Relaxed structures from a DFT study of Be on Al's site next to Zn on Al's site in AlN (P63mc)

They can include metastable forms and reference structures, such as a clean host or a free molecule. Learned potentials proposed many of the starting structures, and made any amorphous part.

A periodic cell (Al148BeN150Zn), relaxed in DD-r2SCAN (23.6% exact exchange):
300
Lattice="15.468 0 0 -7.734 13.3956 0 0 0 14.8518" pbc="T T T"
Al -0.001 1.786 0
Al 3.092 1.786 0
Al 6.185 1.783 0.001
Al 9.279 1.783 0
Al 12.374 1.786 0
Al -1.548 4.465 -0.001
Al 1.545 4.465 0
Al 4.637 4.464 0
Al 7.732 4.458 0.012
Al 10.827 4.459 0.003
Al -3.089 7.148 0.002
Al -0.001 7.145 0
Al 3.089 7.146 0.001
Al 6.179 7.147 0.012
Al 9.278 7.144 0.006
Al -4.636 9.827 0.002
Al -1.547 9.825 0
Al 1.545 9.824 0.001
Al 4.636 9.825 0
Al 7.728 9.828 0.003
Al -6.189 12.503 -0.001
Al -3.094 12.503 0
Al -0.001 12.502 0.001
Al 3.092 12.503 0
Al 6.186 12.504 0
N -0.001 1.786 1.891
N 3.092 1.786 1.891
N 6.186 1.785 1.89
N 9.279 1.785 1.89
N 12.374 1.787 1.89
N -1.548 4.466 1.889
N 1.545 4.466 1.891
N 4.638 4.465 1.889
N 7.732 4.466 1.898
N 10.827 4.464 1.889
N -3.094 7.145 1.889
N -0.001 7.145 1.89
N 3.091 7.145 1.89
N 6.186 7.144 1.898
N 9.278 7.143 1.893
N -4.64 9.824 1.889
N -1.548 9.824 1.891
N 1.546 9.824 1.892
N 4.638 9.824 1.89
N 7.732 9.825 1.889
N -6.189 12.503 1.889
N -3.095 12.503 1.89
N -0.001 12.503 1.892
N 3.092 12.503 1.89
N 6.186 12.503 1.89
Al 1.545 0.893 2.476
Al 4.639 0.893 2.477
Al 7.733 0.893 2.478
Al 10.827 0.893 2.476
Al 13.92 0.893 2.476
Al -0.001 3.572 2.476
Al 3.092 3.572 2.477
Al 6.183 3.57 2.478
Al 9.282 3.57 2.478
Al 12.374 3.572 2.477
Al 4.635 6.25 2.478
Al -1.547 6.251 2.476
Al 1.545 6.251 2.477
Al 7.732 6.251 2.492
Al 10.829 6.25 2.475
Al -3.094 8.931 2.478
Al -0.001 8.93 2.476
Al 3.092 8.931 2.478
Al 6.185 8.934 2.478
Al 9.28 8.933 2.475
Al -4.642 11.611 2.476
Al -1.548 11.61 2.476
Al 1.546 11.61 2.476
Al 4.639 11.611 2.476
Al 7.733 11.611 2.477
N 1.545 0.893 4.366
N 4.638 0.892 4.366
N 7.733 0.894 4.369
N 10.829 0.893 4.365
N 13.92 0.894 4.367
N -0.001 3.572 4.366
N 3.091 3.572 4.368
N 6.18 3.568 4.362
N 9.286 3.568 4.362
N 12.375 3.572 4.367
N 4.632 6.249 4.362
N 10.833 6.249 4.359
N -1.546 6.251 4.365
N 1.544 6.251 4.366
N 7.733 6.252 4.389
N -3.095 8.931 4.368
N -0.001 8.93 4.367
N 3.093 8.93 4.369
N 6.186 8.939 4.362
N 9.281 8.938 4.359
N -4.641 11.612 4.365
N -1.548 11.61 4.367
N 1.546 11.61 4.367
N 4.64 11.612 4.365
N 7.733 11.612 4.367
Al -0.001 1.787 4.951
Al 3.092 1.786 4.952
Al 6.184 1.784 4.956
Al 9.283 1.784 4.954
Al 12.374 1.787 4.953
Al 7.733 4.447 4.956
Al -1.547 4.466 4.953
Al 1.545 4.465 4.952
Al 4.639 4.465 4.954
Al 10.828 4.466 4.953
Al -3.092 7.144 4.954
Al -0.002 7.144 4.953
Al 3.089 7.144 4.956
Al 6.17 7.154 4.956
Al 9.296 7.154 4.954
Al -4.641 9.827 4.954
Al -1.548 9.824 4.952
Al 1.546 9.824 4.953
Al 4.639 9.828 4.954
Al 7.734 9.824 4.953
Al -6.188 12.503 4.953
Al -3.095 12.503 4.953
Al -0.001 12.503 4.953
Al 3.093 12.503 4.951
Al 6.187 12.503 4.953
N -0.001 1.787 6.843
N 3.09 1.786 6.844
N 6.176 1.771 6.846
N 9.291 1.769 6.843
N 12.376 1.787 6.845
N 7.735 4.352 6.829
N -1.546 4.465 6.844
N 1.544 4.464 6.844
N 4.637 4.464 6.846
N 10.83 4.466 6.844
N -3.076 7.145 6.843
N -0.002 7.145 6.844
N 3.074 7.144 6.846
N 6.088 7.203 6.829
N 9.38 7.203 6.826
N -4.632 9.84 6.843
N -1.545 9.825 6.842
N 1.544 9.825 6.843
N 4.63 9.842 6.843
N 7.735 9.827 6.844
N -6.188 12.505 6.844
N -3.095 12.502 6.844
N -0.001 12.501 6.843
N 3.093 12.503 6.842
N 6.188 12.505 6.845
Zn 7.734 6.252 7.251
Al 1.544 0.893 7.427
Al 4.635 0.888 7.428
Al 7.734 0.893 7.424
Al 10.831 0.889 7.427
Al 13.922 0.894 7.427
Al -0.002 3.571 7.427
Al 3.091 3.572 7.426
Al 6.182 3.56 7.427
Al 9.287 3.557 7.425
Al 12.374 3.574 7.429
Al -1.544 6.251 7.43
Al 1.539 6.25 7.428
Al 4.627 6.255 7.427
Al 10.843 6.255 7.428
Al -3.093 8.932 7.424
Al -0.001 8.931 7.426
Al 3.092 8.932 7.424
Al 6.177 8.945 7.425
Al 9.291 8.944 7.428
Al -4.64 11.613 7.43
Al -1.548 11.61 7.426
Al 1.546 11.61 7.425
Al 4.638 11.617 7.427
Al 7.735 11.609 7.429
N 1.545 0.891 9.319
N 4.637 0.891 9.32
N 7.734 0.894 9.318
N 10.83 0.892 9.319
N 13.92 0.894 9.319
N -0.004 3.573 9.319
N 3.094 3.573 9.32
N 6.193 3.581 9.324
N 9.287 3.564 9.318
N 12.362 3.586 9.321
N -1.561 6.255 9.322
N 1.543 6.251 9.32
N 4.65 6.253 9.324
N 10.774 6.291 9.327
N -3.09 8.933 9.315
N -0.001 8.931 9.318
N 3.094 8.932 9.318
N 6.182 8.942 9.318
N 9.288 8.865 9.327
N -4.645 11.597 9.322
N -1.547 11.61 9.318
N 1.547 11.611 9.318
N 4.64 11.614 9.319
N 7.739 11.594 9.321
N 7.833 6.309 9.535
Be 9.346 7.183 9.473
Al -0.002 1.786 9.901
Al 3.091 1.785 9.901
Al 6.186 1.784 9.899
Al 9.285 1.781 9.901
Al 12.372 1.793 9.899
Al 7.756 4.437 9.903
Al -1.553 4.469 9.9
Al 1.544 4.465 9.901
Al 4.642 4.467 9.903
Al 10.807 4.501 9.893
Al -0.009 7.145 9.9
Al 3.09 7.146 9.899
Al -3.126 7.151 9.893
Al 6.173 7.179 9.903
Al -4.652 9.794 9.893
Al -1.549 9.823 9.899
Al 1.545 9.824 9.9
Al 4.637 9.831 9.901
Al 7.754 9.79 9.893
Al -6.188 12.497 9.9
Al -3.098 12.496 9.9
Al -0.001 12.503 9.9
Al 3.094 12.504 9.902
Al 6.191 12.498 9.899
N -0.001 1.786 11.793
N 3.092 1.786 11.793
N 6.186 1.783 11.791
N 9.28 1.786 11.794
N 12.373 1.785 11.791
N -1.548 4.466 11.793
N 1.545 4.465 11.793
N 4.638 4.465 11.795
N 7.73 4.458 11.794
N 10.828 4.461 11.789
N -3.09 7.146 11.789
N 0 7.146 11.792
N 3.089 7.146 11.791
N 6.178 7.146 11.794
N -4.638 9.827 11.789
N -1.548 9.824 11.792
N 1.546 9.825 11.792
N 4.639 9.824 11.794
N 7.73 9.827 11.789
N -6.188 12.503 11.793
N -3.093 12.503 11.792
N -0.001 12.502 11.792
N 3.092 12.503 11.794
N 6.185 12.504 11.791
N 9.271 7.139 12.022
Al 1.545 0.893 12.376
Al 4.638 0.891 12.375
Al 7.733 0.891 12.376
Al 10.827 0.892 12.376
Al 13.92 0.893 12.375
Al -0.001 3.572 12.376
Al 3.089 3.571 12.377
Al 6.177 3.562 12.377
Al 9.285 3.568 12.38
Al 12.377 3.566 12.372
Al 4.625 6.249 12.377
Al 7.675 6.218 12.397
Al 10.878 6.222 12.382
Al -1.542 6.252 12.372
Al 1.543 6.252 12.375
Al -3.093 8.932 12.375
Al -0.001 8.932 12.376
Al 3.091 8.932 12.376
Al 6.185 8.937 12.38
Al 9.279 8.99 12.382
Al -4.638 11.615 12.372
Al -1.547 11.61 12.376
Al 1.545 11.61 12.376
Al 4.639 11.611 12.376
Al 7.729 11.616 12.372
N 1.545 0.893 14.267
N 4.639 0.893 14.266
N 7.732 0.893 14.267
N 10.827 0.893 14.267
N 13.92 0.893 14.266
N -0.002 3.572 14.267
N 3.092 3.572 14.267
N 6.186 3.571 14.267
N 9.278 3.572 14.269
N 12.373 3.572 14.264
N 7.725 6.247 14.278
N -1.548 6.252 14.265
N 1.545 6.251 14.266
N 4.638 6.252 14.267
N 10.828 6.25 14.271
N -3.094 8.931 14.266
N -0.001 8.931 14.267
N 3.092 8.931 14.267
N 6.185 8.93 14.269
N 9.279 8.933 14.271
N -4.641 11.609 14.265
N -1.548 11.61 14.267
N 1.545 11.61 14.268
N 4.639 11.61 14.267
N 7.732 11.61 14.264

A periodic cell (Al148BeN150Zn, charge -1, net moment 1 μB), relaxed in DD-r2SCAN (23.6% exact exchange):
300
Lattice="15.468 0 0 -7.734 13.3956 0 0 0 14.8518" pbc="T T T"
Al -0.011 1.786 0.005
Al 3.092 1.788 0.002
Al 6.196 1.786 0.005
Al 9.302 1.787 0.044
Al 12.351 1.787 0.044
Al -1.552 4.463 0.007
Al 1.544 4.464 0.002
Al 4.64 4.464 0.002
Al 7.736 4.463 0.006
Al 10.826 4.461 0.002
Al -3.095 7.143 0.001
Al -0.004 7.139 0.003
Al 3.092 7.145 0.001
Al 6.189 7.139 0.003
Al 9.28 7.143 0.001
Al -4.642 9.825 0
Al -1.547 9.826 -0.001
Al 1.539 9.821 0.003
Al 4.646 9.821 0.003
Al 7.732 9.826 -0.001
Al -6.185 12.506 0.002
Al -3.099 12.506 0.002
Al -0.011 12.505 0.002
Al 6.195 12.505 0.002
N -0.011 1.784 1.895
N 3.092 1.787 1.894
N 6.196 1.784 1.895
N 9.324 1.771 1.919
N 12.329 1.771 1.919
N -1.554 4.463 1.897
N 1.544 4.464 1.894
N 4.64 4.464 1.894
N 7.738 4.463 1.897
N 10.826 4.474 1.891
N -3.095 7.147 1.892
N -0.002 7.143 1.895
N 3.092 7.147 1.894
N 6.187 7.143 1.895
N 9.279 7.147 1.892
N -4.642 9.826 1.893
N -1.549 9.825 1.893
N 1.546 9.83 1.898
N 4.639 9.83 1.898
N 7.733 9.825 1.893
N -6.184 12.505 1.893
N -3.099 12.505 1.893
N -0.015 12.505 1.893
N 6.2 12.505 1.893
N 3.092 12.592 2.121
Al 1.538 0.896 2.475
Al 4.647 0.896 2.475
Al 7.777 0.9 2.472
Al 13.875 0.9 2.472
Be 10.826 0.97 2.502
Al 9.297 3.543 2.471
Al 12.355 3.543 2.471
Al -0.009 3.569 2.475
Al 3.092 3.572 2.476
Al 6.194 3.569 2.475
Al -1.552 6.245 2.476
Al 7.737 6.245 2.476
Al 10.826 6.248 2.474
Al 1.545 6.251 2.476
Al 4.64 6.251 2.476
Al -3.095 8.931 2.475
Al -0.002 8.931 2.475
Al 3.092 8.938 2.477
Al 6.186 8.931 2.475
Al 9.279 8.931 2.475
Al -4.642 11.612 2.477
Al -1.553 11.614 2.475
Al 1.515 11.619 2.483
Al 4.67 11.619 2.483
Al 7.737 11.614 2.475
N 10.826 0.889 4.326
N 1.546 0.894 4.367
N 4.638 0.894 4.367
N 7.728 0.891 4.368
N 13.924 0.891 4.368
N -0.001 3.574 4.367
N 3.092 3.573 4.368
N 6.185 3.574 4.367
N 9.28 3.578 4.367
N 12.372 3.578 4.367
N -1.549 6.253 4.368
N 1.546 6.251 4.368
N 4.639 6.251 4.368
N 7.733 6.253 4.368
N 10.826 6.256 4.367
N -3.095 8.931 4.367
N -0.002 8.929 4.368
N 3.092 8.929 4.369
N 6.187 8.929 4.368
N 9.28 8.931 4.367
N -4.642 11.61 4.369
N -1.552 11.609 4.368
N 1.538 11.604 4.372
N 4.647 11.604 4.372
N 7.736 11.609 4.368
Al -0.006 1.786 4.945
Al 3.092 1.786 4.949
Al 6.19 1.786 4.945
Al 9.298 1.775 4.908
Al 12.354 1.775 4.908
Al -1.553 4.462 4.945
Al 1.544 4.464 4.95
Al 4.641 4.464 4.95
Al 7.737 4.462 4.945
Al 10.826 4.464 4.944
Al -3.096 7.144 4.95
Al -0.003 7.144 4.95
Al 6.187 7.144 4.95
Al 9.28 7.144 4.95
Al -1.548 9.824 4.95
Al 7.733 9.824 4.95
Al -0.004 12.507 4.949
Al 3.092 12.525 4.917
Al 6.188 12.507 4.949
Al 3.092 7.144 4.951
Al -4.642 9.824 4.951
Al 1.546 9.823 4.951
Al 4.639 9.823 4.951
Al -6.188 12.505 4.95
Al -3.095 12.505 4.95
N 0.001 1.788 6.838
N 3.092 1.787 6.842
N 6.184 1.788 6.838
N 9.281 1.786 6.823
N 12.372 1.786 6.823
N -1.546 4.467 6.839
N 1.546 4.466 6.842
N 4.639 4.466 6.842
N 7.731 4.467 6.839
N 10.826 4.469 6.837
N -3.095 7.146 6.842
N -0.001 7.145 6.842
N 3.092 7.144 6.842
N 6.186 7.145 6.842
N 9.279 7.146 6.842
N -4.642 9.824 6.843
N -1.549 9.823 6.842
N 1.545 9.822 6.842
N 4.64 9.822 6.842
N 7.733 9.823 6.842
N -6.188 12.503 6.842
N -3.096 12.503 6.842
N -0.003 12.501 6.84
N 3.092 12.501 6.826
N 6.188 12.501 6.84
Al 1.544 0.895 7.425
Al 4.641 0.895 7.425
Al 7.737 0.896 7.411
Al 10.826 0.892 7.406
Al 13.915 0.896 7.411
Al -0.003 3.572 7.423
Al 3.092 3.573 7.426
Al 6.187 3.572 7.423
Al 9.281 3.568 7.41
Al 12.372 3.568 7.41
Al -1.549 6.25 7.424
Al 7.733 6.25 7.424
Al 10.826 6.25 7.425
Al 1.545 6.251 7.426
Al 4.639 6.251 7.426
Al -3.095 8.931 7.427
Al -0.002 8.931 7.426
Al 3.092 8.931 7.425
Al 6.186 8.931 7.426
Al 9.279 8.931 7.427
Al -4.642 11.611 7.426
Al -1.547 11.611 7.425
Al 1.55 11.613 7.418
Al 4.635 11.613 7.418
Al 7.732 11.611 7.425
N 1.545 0.894 9.316
N 4.639 0.894 9.316
N 7.731 0.894 9.303
N 10.826 0.892 9.303
N 13.921 0.894 9.304
N -0.001 3.573 9.315
N 3.092 3.573 9.317
N 6.186 3.573 9.315
N 9.28 3.574 9.304
N 12.373 3.574 9.304
N -1.548 6.252 9.316
N 1.545 6.252 9.317
N 4.639 6.252 9.317
N 7.733 6.252 9.316
N 10.826 6.252 9.317
N -3.095 8.931 9.318
N -0.002 8.93 9.316
N 3.092 8.93 9.314
N 6.187 8.93 9.316
N 9.279 8.931 9.318
N -4.642 11.61 9.317
N -1.549 11.61 9.315
N 1.547 11.611 9.312
N 4.638 11.611 9.312
N 7.733 11.61 9.315
Al -0.005 1.786 9.9
Al 3.092 1.786 9.902
Al 6.19 1.786 9.9
Al 9.279 1.787 9.888
Al 12.373 1.787 9.888
Al -1.551 4.463 9.899
Al 1.544 4.465 9.902
Al 4.64 4.465 9.902
Al 7.736 4.463 9.899
Al 10.826 4.461 9.898
Al -3.095 7.144 9.902
Al -0.002 7.145 9.902
Al 3.092 7.146 9.903
Al 6.187 7.145 9.902
Al 9.28 7.144 9.902
Al -4.642 9.824 9.903
Al -1.547 9.825 9.903
Al 1.546 9.826 9.9
Al 4.639 9.826 9.9
Al 7.732 9.825 9.903
Al -6.189 12.504 9.901
Al -3.094 12.504 9.901
Al 0 12.507 9.897
Al 3.092 12.505 9.905
Al 6.184 12.507 9.897
N -0.002 1.787 11.791
N 3.092 1.787 11.793
N 6.187 1.787 11.791
N 9.273 1.792 11.769
N 12.38 1.792 11.769
N -1.549 4.466 11.789
N 1.545 4.465 11.793
N 4.639 4.465 11.793
N 7.733 4.466 11.789
N 10.826 4.463 11.79
N -3.095 7.145 11.793
N -0.002 7.143 11.792
N 3.092 7.144 11.794
N 6.186 7.143 11.792
N 9.279 7.145 11.793
N -4.642 9.825 11.793
N -1.548 9.825 11.794
N 1.545 9.82 11.786
N 4.64 9.82 11.786
N 7.732 9.825 11.794
N -6.187 12.505 11.791
N -3.096 12.505 11.791
N -0.005 12.508 11.784
N 3.092 12.504 11.799
N 6.19 12.508 11.784
Al 1.543 0.895 12.379
Al 4.642 0.895 12.379
Al 7.741 0.897 12.383
Al 10.826 0.914 12.372
Al 13.911 0.897 12.383
Al -0.004 3.572 12.378
Al 3.092 3.573 12.378
Al 6.189 3.572 12.378
Al 9.28 3.566 12.385
Al 12.373 3.566 12.385
Al -1.549 6.249 12.379
Al 7.733 6.249 12.379
Al 10.826 6.247 12.378
Al 1.545 6.251 12.379
Al 4.64 6.251 12.379
Al -3.094 8.931 12.379
Al 0 8.93 12.381
Al 3.092 8.934 12.379
Al 6.184 8.93 12.381
Al 9.279 8.931 12.379
Al -4.642 11.612 12.378
Al -1.547 11.614 12.38
Al 1.537 11.608 12.386
Al 4.647 11.608 12.387
Al 7.731 11.614 12.38
N 10.826 1.013 14.22
N 1.545 0.897 14.27
N 4.64 0.897 14.27
N 7.738 0.898 14.272
N 13.914 0.898 14.272
N -0.001 3.574 14.269
N 3.092 3.573 14.269
N 6.185 3.574 14.269
N 9.272 3.583 14.271
N 12.381 3.583 14.271
N -1.548 6.25 14.269
N 1.546 6.249 14.27
N 4.639 6.249 14.27
N 7.733 6.25 14.269
N 10.826 6.254 14.267
N -3.096 8.93 14.269
N -0.009 8.915 14.271
N 3.092 8.928 14.271
N 6.193 8.916 14.271
N 9.281 8.93 14.269
N -4.642 11.611 14.268
N -1.566 11.612 14.268
N 1.454 11.559 14.256
N 4.73 11.559 14.256
N 7.751 11.612 14.268
Zn 3.092 12.536 14.738

A periodic cell (Al148BeN150Zn, charge -2), relaxed in DD-r2SCAN (23.6% exact exchange):
300
Lattice="15.468 0 0 -7.734 13.3956 0 0 0 14.8518" pbc="T T T"
Al -0.016 1.781 0.006
Al 3.092 1.786 0.004
Al 6.201 1.781 0.006
Al 9.314 1.771 0.045
Al 12.339 1.771 0.045
Al -1.554 4.459 0.008
Al 1.543 4.464 0.003
Al 4.641 4.464 0.003
Al 7.738 4.459 0.009
Al 10.826 4.453 0.003
Al -3.095 7.141 0.002
Al -0.003 7.142 0.004
Al 6.188 7.142 0.004
Al 9.279 7.141 0.002
Al 3.092 7.152 0.002
Al -4.642 9.825 0.001
Al 1.542 9.84 0.001
Al 4.642 9.84 0.001
Al -6.188 12.505 0.003
Al -3.096 12.505 0.003
Al 0.007 12.498 0.001
Al 6.178 12.498 0.001
Zn 3.092 12.539 0.08
N -0.008 1.783 1.896
N 3.092 1.786 1.895
N 6.193 1.783 1.896
N 9.316 1.767 1.919
N 12.336 1.767 1.919
N -1.554 4.463 1.898
N 1.544 4.465 1.895
N 4.64 4.465 1.895
N 7.738 4.463 1.898
N 10.826 4.471 1.892
N -3.096 7.146 1.893
N -0.003 7.144 1.896
N 3.092 7.148 1.895
N 6.187 7.144 1.896
N 9.28 7.146 1.893
N -4.642 9.824 1.893
N -1.55 9.824 1.892
N 1.546 9.834 1.898
N 4.639 9.834 1.898
N 7.735 9.824 1.892
N -6.185 12.503 1.895
N -3.098 12.503 1.895
N -0.01 12.502 1.894
N 6.195 12.502 1.894
N 3.092 12.579 2.079
Al 1.537 0.894 2.475
Al 4.648 0.894 2.475
Al 7.782 0.894 2.47
Be 10.826 0.87 2.526
Al 13.871 0.893 2.469
Al 9.299 3.53 2.471
Al 12.353 3.53 2.47
Al -0.011 3.567 2.474
Al 3.092 3.572 2.476
Al 6.195 3.567 2.474
Al -1.551 6.245 2.476
Al 7.736 6.245 2.476
Al 10.826 6.244 2.474
Al 1.545 6.254 2.475
Al 4.639 6.254 2.475
Al -3.093 8.931 2.474
Al 0.006 8.941 2.472
Al 3.092 8.949 2.471
Al 6.178 8.941 2.472
Al 9.277 8.931 2.474
Al -4.642 11.612 2.477
Al -1.541 11.615 2.473
Al 7.725 11.615 2.473
Al 1.572 11.653 2.481
Al 4.612 11.653 2.481
N 1.548 0.894 4.368
N 4.637 0.894 4.368
N 7.727 0.892 4.37
N 10.826 0.914 4.357
N 13.926 0.892 4.37
N 0.001 3.574 4.367
N 3.092 3.573 4.368
N 6.184 3.574 4.367
N 9.277 3.583 4.369
N 12.375 3.583 4.368
N -1.548 6.254 4.369
N 1.546 6.251 4.368
N 4.639 6.251 4.368
N 7.733 6.254 4.369
N 10.826 6.256 4.368
N -3.096 8.931 4.368
N -0.005 8.927 4.367
N 3.092 8.929 4.368
N 6.189 8.927 4.367
N 9.281 8.931 4.368
N -4.642 11.609 4.369
N -1.556 11.608 4.368
N 1.523 11.599 4.386
N 4.661 11.599 4.386
N 7.74 11.608 4.368
Al -0.008 1.785 4.943
Al 3.092 1.786 4.949
Al 6.192 1.785 4.943
Al 9.301 1.777 4.912
Al 12.351 1.777 4.912
Al -1.553 4.463 4.944
Al 1.544 4.465 4.949
Al 4.641 4.465 4.949
Al 7.737 4.463 4.944
Al 10.826 4.462 4.942
Al -3.095 7.144 4.949
Al -0.002 7.145 4.948
Al 3.092 7.148 4.947
Al 6.187 7.145 4.948
Al 9.28 7.144 4.949
Al -4.642 9.824 4.95
Al -1.547 9.825 4.947
Al 1.544 9.829 4.946
Al 4.64 9.829 4.946
Al 7.731 9.825 4.947
Al -6.189 12.504 4.949
Al -3.095 12.504 4.949
Al -0.002 12.505 4.946
Al 3.092 12.531 4.869
Al 6.186 12.505 4.946
N 0.004 1.789 6.838
N 3.092 1.787 6.842
N 6.181 1.789 6.838
N 9.273 1.791 6.828
N 12.379 1.791 6.828
N -1.545 4.469 6.839
N 1.546 4.466 6.842
N 4.638 4.466 6.842
N 7.729 4.469 6.839
N 10.826 4.47 6.837
N -3.095 7.146 6.843
N -0.002 7.144 6.841
N 3.092 7.142 6.84
N 6.186 7.144 6.841
N 9.279 7.146 6.843
N -4.642 9.824 6.843
N -1.55 9.823 6.84
N 1.544 9.817 6.84
N 4.641 9.817 6.84
N 7.734 9.823 6.84
N -6.186 12.504 6.842
N -3.097 12.504 6.842
N -0.009 12.504 6.84
N 3.092 12.501 6.809
N 6.193 12.504 6.84
Al 1.544 0.895 7.424
Al 4.641 0.895 7.424
Al 7.736 0.897 7.409
Al 10.826 0.89 7.386
Al 13.916 0.897 7.409
Al -0.003 3.572 7.423
Al 3.092 3.573 7.426
Al 6.187 3.572 7.423
Al 9.28 3.568 7.411
Al 12.372 3.568 7.411
Al 10.826 6.249 7.425
Al -1.548 6.25 7.424
Al 1.545 6.252 7.425
Al 4.639 6.252 7.425
Al 7.732 6.25 7.424
Al -3.094 8.931 7.426
Al 0 8.932 7.423
Al 3.092 8.931 7.42
Al 6.185 8.932 7.423
Al 9.278 8.931 7.426
Al -4.642 11.611 7.426
Al -1.547 11.611 7.423
Al 1.553 11.616 7.4
Al 4.631 11.616 7.4
Al 7.731 11.611 7.423
N 1.546 0.894 9.316
N 4.638 0.894 9.316
N 7.729 0.895 9.3
N 10.826 0.893 9.288
N 13.924 0.895 9.3
N -0.001 3.573 9.315
N 3.092 3.573 9.318
N 6.186 3.573 9.315
N 9.279 3.576 9.304
N 12.373 3.576 9.304
N -1.548 6.252 9.316
N 1.545 6.251 9.317
N 4.639 6.251 9.317
N 7.733 6.252 9.317
N 10.826 6.252 9.317
N -3.095 8.931 9.318
N -0.004 8.929 9.313
N 3.092 8.928 9.308
N 6.188 8.929 9.313
N 9.28 8.931 9.318
N -4.642 11.61 9.317
N -1.551 11.608 9.313
N 1.545 11.61 9.296
N 4.639 11.61 9.296
N 7.735 11.608 9.313
Al -0.007 1.784 9.901
Al 3.092 1.785 9.903
Al 6.191 1.784 9.901
Al 9.282 1.784 9.883
Al 12.371 1.784 9.883
Al -1.552 4.462 9.901
Al 1.544 4.465 9.903
Al 4.641 4.465 9.903
Al 7.737 4.462 9.901
Al 10.826 4.46 9.899
Al -3.095 7.143 9.903
Al -0.002 7.146 9.903
Al 3.092 7.148 9.903
Al 6.186 7.146 9.903
Al 9.279 7.143 9.903
Al -4.642 9.824 9.904
Al -1.546 9.826 9.903
Al 1.547 9.829 9.893
Al 4.637 9.829 9.893
Al 7.73 9.826 9.903
Al -6.191 12.503 9.902
Al -3.093 12.503 9.902
Al 0.004 12.505 9.891
Al 3.092 12.506 9.89
Al 6.181 12.505 9.891
N -0.002 1.787 11.791
N 3.092 1.786 11.794
N 6.186 1.787 11.791
N 9.273 1.79 11.761
N 12.38 1.79 11.761
N -1.549 4.465 11.79
N 1.545 4.465 11.793
N 4.64 4.465 11.793
N 7.734 4.465 11.79
N 10.826 4.462 11.79
N -3.095 7.144 11.794
N -0.002 7.143 11.792
N 3.092 7.143 11.792
N 6.187 7.143 11.792
N 9.28 7.144 11.794
N -4.642 9.824 11.794
N -1.547 9.824 11.793
N 1.546 9.819 11.775
N 4.638 9.819 11.775
N 7.732 9.824 11.793
N -6.188 12.504 11.791
N -3.096 12.504 11.791
N -0.005 12.508 11.773
N 3.092 12.503 11.771
N 6.19 12.508 11.773
Al 1.541 0.894 12.38
Al 4.643 0.894 12.38
Al 7.746 0.893 12.381
Al 10.826 0.898 12.38
Al 13.907 0.893 12.381
Al -0.006 3.57 12.38
Al 3.092 3.572 12.379
Al 6.19 3.57 12.38
Al 9.281 3.558 12.387
Al 12.371 3.558 12.387
Al -1.548 6.248 12.381
Al 7.733 6.248 12.381
Al 10.826 6.244 12.38
Al 1.545 6.253 12.38
Al 4.639 6.253 12.38
Al -3.092 8.931 12.381
Al 0.006 8.935 12.382
Al 3.092 8.939 12.377
Al 6.179 8.935 12.383
Al 9.277 8.931 12.381
Al -4.642 11.612 12.38
Al -1.54 11.616 12.381
Al 1.548 11.614 12.391
Al 4.636 11.614 12.391
Al 7.724 11.616 12.381
N 10.826 1.009 14.205
N 1.451 11.558 14.231
N 4.733 11.558 14.231
N 1.545 0.897 14.271
N 4.639 0.897 14.271
N 7.737 0.896 14.268
N 13.916 0.896 14.268
N 0 3.573 14.27
N 3.092 3.573 14.27
N 6.184 3.573 14.27
N 9.271 3.58 14.272
N 12.382 3.58 14.272
N -1.548 6.248 14.271
N 1.546 6.248 14.27
N 4.638 6.249 14.271
N 7.732 6.248 14.271
N 10.826 6.252 14.269
N -3.096 8.929 14.27
N -0.008 8.914 14.271
N 3.092 8.928 14.267
N 6.192 8.914 14.271
N 9.28 8.929 14.27
N -4.642 11.611 14.269
N -1.567 11.612 14.268
N 7.751 11.612 14.268
Al -1.543 9.828 14.85
Al 7.727 9.828 14.85
